DFT results

At the r2SCAN+U level, FeAsO<sub>4</sub>·H<sub>2</sub>O in C2/c (element: Li) shows a calculated band gap after filling with lithium of 0.97 eV.